With optB88-vdW//r²SCAN+rVV10, we obtain for the reaction MoCp2H2 → MoH(C5H5)2* + H* (MoCp2H2 = bis(cyclopentadienyl)dihydridomolybdenum) on clean Co(0001) surface (surface cell area 0.84 nm²) (remark: r2SCAN+rVV10 missed its lab check on barriers) an apparent barrier (transition state vs. separated reactants) of -1.56 eV.

With r2SCAN, we obtain for a Zn atom (neighbours O at 1.87, 1.91 and 2.00 Å; H at 1.63 Å; nearest metal Zn at 2.85 Å; 1.63 Å from the defect) at interstitial H (charge 0; as H on metal; nearest metals Zn at 1.6 Å, Zn at 1.9 Å, In at 2.4 Å, Zn at 3.1 Å and Zn at 3.2 Å) in a-InZnO (In:Zn = 1:1) (remark: a learned potential made the glass; the structure isn't a minimum in HSE06; the isotropic part lacks core polarization; this form is never the stable one in HSE06) an isotropic part of the ⁶⁷Zn hyperfine interaction of -33.8 MHz, a zinc-67 principal hyperfine parameter A of smallest magnitude of -14.2 MHz, a ⁶⁷Zn hyperfine principal value (intermediate in magnitude) of -34.5 MHz and a principal ⁶⁷Zn hyperfine coupling constant of largest magnitude of -52.6 MHz.

Calculations on 1,3-CHD* → cyclo[CH2CHCHCHCHCH]* + H* on the Ir(111) surface (chd: 1,3-cyclohexadiene) with harmonic transition-state theory on rev-vdW-DF2 (remark: this method missed its lab check on barriers) yield a log10 of the rate constant of the forward reaction in s⁻¹ at 200 °C of 9.2, a log10 of the rate constant of the forward reaction in s⁻¹ at 300 °C of 9.8, a log10 of the rate constant of the forward reaction in s⁻¹ at 400 °C of 10.3, a log10 of the backward rate constant in site⁻¹ s⁻¹ at 300 °C and unit coverages of 4.5 and a reactive sticking coefficient at 300 °C (log10) of 0.0.

Calculations on the gas-phase reaction GaMe2(NMe2) → GaMe2 + NMe2 with r²SCAN-D4//PBE0-D3(BJ) (remark: not checked against measurements) yield a bond strength as the dissociation enthalpy at T = 298 K of 311.5 kJ/mol.

Calculations on a gallium–nitrogen divacancy in wurtzite gallium nitride (net spin moment: 0 μB for charge 0, 1 μB for charge -1) with HSE06 (remark: a lower electronic state was found; such barriers missed their lab check, and real ones can be far lower) yield an electron capture barrier from Marcus theory (initial charge state 0) of 0.00 eV and a Marcus barrier for valence-band hole capture by the -1 charge state of 0.00 eV.

With r²SCAN + Kubo-Greenwood on PBEsol geometries, we obtain for randomly distributed C interstitials in ruthenium aluminide (Pm-3m) (mean over directions with stationary atoms, 2.8 defects for every 100 sites of the host lattice) (remark: not checked against measurements) a residual electrical resistivity of 10.3 μΩ cm and a ratio of residual resistivity ρ_0 to defect content of 3.6 μΩ cm per % of sites.

Calculations on the first transition state in the aqueous oxidation of the Ge-H bond of Ge(GeH3)F2-H (a cluster model of germanium) by H2O2 (3 further explicit waters, etchant at 1 mol/L, multistep oxidation; at this point: Ge-O forms and 2 H transfers) with ωB97M-V/SMD//B3LYP-D4 yield a Wiberg bond order (WBO) of the germanium–hydrogen bond to the leaving group of 0.90, an IAO charge on the central Ge atom of 1.11 e, an IAO charge on the leaving H of -0.11 e and a Wiberg bond index of the forming Ge–O bond of 0.45.

With rev-vdW-DF2, we obtain for NH3* + Cl* → NH2* + HCl* on TiN(100) (N/Ti termination) (remark: this method missed its lab check; freeing the products takes more than this barrier; a lower minimum lies just before the saddle; no saddle, and the path may rise further; a reactant or product has no intact minimum) an E_max(proposed path) − ΣE(separately adsorbed reactants) of 1.96 eV.

Calculations on the gas-phase reaction Ir(acac)(cod) → Ir(cod) + acac (acac: acetylacetonate, cod: 1,5-cyclooctadiene) with PBE0-D3(BJ) (remark: not checked against measurements) yield a Δ_rH(298 K) of 482.2 kJ/mol and a reaction entropy change, ΔS_r, at 298 K and 1 bar of 229 J/(mol K).

Calculations on substitutional Mn in c-silicon (charge -1, spin 2, about Cs symmetry, nucleus: Si with 3 Si at 2.33 Å and 1 Mn at 2.43 Å, 2.43 Å from the atom with the most spin) with r²SCAN on HSE06 geometries (remark: may be spin-contaminated; the isotropic part lacks core polarization) yield a ²⁹Si isotropic hyperfine coupling constant of 17.5 MHz and an anisotropic part b of the silicon-29 hyperfine interaction (where A∥ = a + 2b) of -0.92 MHz.

Calculations on the reaction Mo(CO)6 → MoC6O6* (in which the surface's Si-N bond parts) on amorphous Si3N4 functionalized with fluorine at 4.3 atoms/nm² and NH at 4.3 groups/nm² (surface cell area 1.16 nm², p = 10 Pa) with transition-state theory on optB88-vdW//r²SCAN+rVV10 (remark: r2SCAN+rVV10 missed its lab check on sticking probabilities; its edge-sharing tetrahedra may be unusually reactive; one patch of a glass that a learned potential made; the slab has a lower form; with estimated vibrations) yield a log10 of the rate constant from the adsorbed state in s⁻¹ at 250 °C of -6.8.

With HSE06-D3(BJ)//r²SCAN+rVV10, we obtain for the reaction Sc(acac)2* + F* → Sc vacancy + ScF(acac)2(g) at a top Sc atom (originally bonded to 5 F) on ScF3(100) at its fivefold site (1.62 nm² supercell) (remark: not checked against measurements; a state may be metastable; crowded by its periodic images; the vacancy's form may be peculiar to r2SCAN+rVV10) a ΔE_des of the etch product of 4.99 eV.

With ωB97X-D3(BJ), we obtain for gaseous Nb(SH)⁺ (quartet, cation of: (sulfanyl)niobium) a niobium–sulfur distance of 2.281 Å.

With r2SCAN, we obtain for an O atom (bonded to 3 In and 1 Zn; 3.23 Å from the defect) at an O vacancy (charge +2; the missing O was bonded to 1 In, 2 Ga and 1 Zn; nearest metals Ga at 2.1 Å, Ga at 2.2 Å, In at 2.7 Å, Ga at 3.0 Å and Zn at 3.1 Å) in amorphous In-Ga-Zn-O (In:Ga:Zn = 2:1:1) (remark: such values missed their lab check; a learned potential made the glass; includes a lasting rearrangement of the glass) a ¹⁷O QCC (C_Q) of 4.72 MHz and a quadrupole asymmetry parameter η of 0.21.

Calculations on V_Ga near the interface of pseudomorphic Al0.5Ga0.5N on GaN(0001) (6.0-Å depth in Al0.5Ga0.5N relative to interface 2, where Al0.5Ga0.5N meets the (000-1) N-face of GaN, 4 bonds to N) with HSE06 (remark: one site in one model; this method missed its lab check) yield a vertical transition level relative to the valence band maximum of GaN, q = -1 → -2 of 2.21 eV, a lattice relaxation energy following the vertical -1 → -2 transition of 0.63 eV, a vertical transition level relative to the valence band maximum of GaN, q = -2 → -1 of 1.00 eV, a lattice relaxation energy following the vertical -2 → -1 transition of 0.58 eV and a mass-weighted atomic displacement on charge capture or emission, ΔQ (-1/-2) of 1.5 amu^½ Å.

Calculations on W adatom on freestanding O-doped divacancy graphene with 4 O atoms substituted at the vacancy edge (at its landing site) with r²SCAN+rVV10 (remark: this method missed its lab check) yield a vertical distance from the sheet midplane of 0.48 Å.

Calculations on gaseous InMe(nPr) (name: methyl(propyl)indium) with CCSD(T)//ωB97X-D3(BJ) (remark: not checked against measurements) yield a vertical IP of 6.61 eV, an adiabatic ionization potential of 5.69 eV, a vertical electron affinity of 0.88 eV, an electron affinity E(optimized neutral) − E(optimized anion) of 1.33 eV and an anion vertical detachment energy of 1.54 eV.

Calculations on HCl* dissociation to Cl* and H* on the Al/Rh-terminated RhAl(110) surface with RPBE//rev-vdW-DF2 yield an activation energy from the adsorbed reactant of 0.25 eV and a TS energy vs. gas-phase reactant of 0.25 eV.

With rev-vdW-DF2, we obtain for an ordered monolayer of the phosphonic acid C12H27O3P (R-PO(OH)2 → RPO3H* + H*, R = dodecyl, H* on a surface anion) on alpha-phase Al2O3 with a clean exposed (0001) plane (packing density 3.41 molecules/nm², 2 per supercell) (remark: this kind of calculation missed its lab check; such tilts were far too large; protons moved, so the layer isn't quite the equation's product; includes a rearrangement of the surface) an average cant angle of the tails, measured from the surface normal of 53 deg.

Calculations on a t-Hf0.5Zr0.5O2 (001) slab in vacuum (P42/nmc, 4 cation layers) (indexed using lattice parameters 3.6, 3.6 and 5.2 Å, alternating planes of hafnium and zirconium, uptake of 2 H2O per 26 Å² cell on each face) with PBEsol on r²SCAN+rVV10 geometries (remark: not checked against measurements; it may have no barrier to the lower form; only metastable) yield an energy with respect to the bulk monoclinic (P21/c) phase and isolated H2O at 0 K of 54.2 meV per cation.

With r²SCAN+rVV10, we obtain for monoclinic (P21/c) HfO2 with Lu on 18.8% of the cation sites and compensating vacancies on 4.69% of the O sites (stress-free, one quasi-random Hf26Lu6O61 cell) a theoretical density of 9.892 g/cm3 and an effective frequency of the polar lattice vibrations of 338 cm^-1.

With r²SCAN with HSE06 band edges, we obtain for Nb incorporated on the Zr sublattice in PZT 50/50 (R3m) (remark: this method missed its lab check) a highest stable charge q of 1 e.

With r²SCAN ΔSCF on HSE06 geometries, we obtain for an O atom (bonded to 1 Si at 1.53 Å; 0.0 Å from the defect's centre; 5.5 Å into the amorphous SiO2 from the interface) at an O dangling bond (backed by one Si) (charge -1; 5.5 Å into the amorphous SiO2 from the interface) in a stack of SiO2-covered Si(001) (model #3) (remark: atoms' shifts narrowly missed their lab check; one small model of the interface) an O 1s core-electron binding energy shift (ΔCEBE), zeroed at the interior average of the amorphous SiO2 film without the defect of -5.37 eV.

With LAK ΔSCF on r²SCAN geometries, we obtain for an O atom (neighbours In at 2.10 Å (which has 5 O), In at 2.20 Å (6 O), In at 2.24 Å (6 O), In at 2.25 Å (6 O); 2.66 Å from the defect) at interstitial H (charge -1; as H on metal; nearest metals Zn at 1.7 Å, In at 2.3 Å, In at 2.4 Å, In at 2.5 Å and In at 3.0 Å) in amorphous In-Ga-Zn-O (In:Ga:Zn = 4:1:1) (remark: not checked against measurements; a learned potential made the glass; usually not the lowest form at this charge; includes a lasting rearrangement of the glass; without the cell's charged background, about 0.2 eV higher per unit of positive charge) a core-electron binding energy shift ΔCEBE of O 1s from the O mean in the defect-free film of 0.17 eV.